Simulation summary

ScPtNiGa(10-10) surface in P6₃mc, hexagonal, slab thickness = 7.2 Å
functional: DFT-r2SCAN
specific surface energy: 2.00 J m⁻²

AgAuCu₄I₄Br₄ in Imm2, orthorhombic
functional: MS-PBEl
remark: doubtful: it includes the strain energy of another functional's geometry
energy relative to the composition-weighted average of AgCu₂I₂Br₂ and AuCu₂I₂Br₂ in their Cmm2 forms: 0.208 meV/atom

Nb₆Mo₅Rh(001) surface in Immm, orthorhombic, slab thickness = 6.8 Å
functional: DFT-PBEsol
WF: 4.76 eV

NiAgCu₃(11-20) surface in R3m, rhombohedral, slab thickness = 6.5 Å
functional: DFT-PBEsol
total magnetic moment per atom: 0.06 μB per atom

Pd₉AuSn₂ in P4/mmm, tetragonal, neutral Au-on-Sn antisite (AuSn), vs. pure elements, 24 atoms/cell
functional: MS1
remark: doubtful: it includes the strain energy of another functional's geometry
formation energy E_f: 1.86 eV

Sc₅GeS₄(100) surface in I4/m, tetragonal, slab thickness = 8.2 Å
functional: r2SCAN+D3(BJ)-ATM
specific surface energy: 1.17 J m⁻²

TiTe(001) surface in Pnma, orthorhombic, slab thickness = 10.0 Å
functional: r2SCAN+rVV10
DOS near EF (about ±0.2 eV): 0.657 states/eV per atom

CaPd₂Au₄ in I4/mmm, tetragonal
functional: DFT-HSE06
mean atomic volume: 18.7 Å3/atom

orthorhombic LuGaO₃(100) surface, slab thickness = 11.0 Å
functional: HISS
calculated direct gap Eg,dir: 5.027 eV

Pt₂Au₂Cu₃(010) surface in P-1, triclinic, slab thickness = 10.7 Å
functional: DFT-r2SCAN
WF: 5.14 eV

ordered PtSe₁.₂Te₀.₈ in P-1, triclinic, As at the Se position (AsSe) (site 2 of 3), 1 out of 12
functional: DFT-HSE06
DOS near EF (about ±0.4 eV): 0.180 states/eV per atom

ordered GeS₀.₅Te₀.₅ in Pmc2₁, orthorhombic, nanosheet, 4-layer slab
functional: rVV10
remark: doubtful
IP: 4.04 eV